Simulation summary

Compound & Symmetry & Case & Functional & Remark & Result \\
\hline
SnK$_{2}$SeTe & P2$_{1}$/m & - & r²SCAN-L & - & m$_{e}$* 0.39 m_0 \\
Zr$_{4}$O & Pm-3m & neutral O-site vacancy, 40-atom cell, O-rich & MACE-MPA-0 (machine-learned potential) & - & formation energy 6.21 eV \\
Bi$_{2}$MgF$_{12}$ & P-1 & 2D form, 2 layers & HSE06+D3 & - & ionization energy 12.27 eV \\
CuC$_{4}$N$_{2}$H$_{4}$Cl$_{2}$ & C2/m & 2D form, 1 layer & PBEsol+SOC & - & ionization energy 5.42 eV \\
Al$_{3}$Ga$_{3}$PAs$_{5}$ & Pmm2 & neutral Ga-on-As antisite defect (next to 4 Al), 24-atom cell & DD-RSH-CAM & doubtful: the moment doesn't fit the electron count, so bands are partly filled on this k-mesh & calculated maximum bandgap in the neighbourhood of the Fermi energy 0.311 eV; calculated ε(lowest unoccupied) − ε(highest occupied) 0.000 eV; total spin moment m$_{s}$ of the cell 1.5 μB; maximum spin magnetic moment on a single atom 0.273 μB \\
Al$_{5}$Ge & Cmmm & neutral Ge-site vacancy, 36-atom cell, Ge-rich & r2SCAN meta-GGA & - & formation energy 0.17 eV \\
Ni$_{3}$Ti$_{5}$(110) surface & P4/mmm & 8.4 Å film & HISS & - & DOS within ~0.2 eV of E$_{F}$ 0.617 states/eV per atom \\
Si$_{8}$C$_{7}$Ge & F-43m & N atom occupying a C lattice site (site 2 of 2), 1 in 28 & HSE06 hybrid DFT & - & calculated ε(lowest unoccupied) − ε(highest occupied) 0.000 eV \\
ZnHgBeTe$_{3}$(010) surface & Imm2 & 4.3 Å film & HSE06 hybrid DFT & - & calculated lowest direct band-gap energy E$_{dir}$ 2.325 eV \\
Y2Au3Al4Sn & C222 & Hg substituting for Al (site 1 of 3), 1 in 12 & r2SCAN meta-GGA & - & a-axis length 6.079 angstrom; unit-cell edge length b 6.069 angstrom; lattice parameter c 11.06 angstrom; ⟨d$_{NN}$⟩ (dopant site, 4-fold coordination) 2.760 angstrom; relative change in volume per atom 1.422 % \\
Ga$_{2}$Sc$_{4}$Ge$_{3}$O$_{15}$ & Cc & - & DFT (PBEsol) & - & formation energy from the elements -2.55 eV per atom \\
Sc$_{4}$C$_{2}$Bi & R-3m & - & HSE06 hybrid DFT & - & formation energy from the elements -0.69 eV per atom \\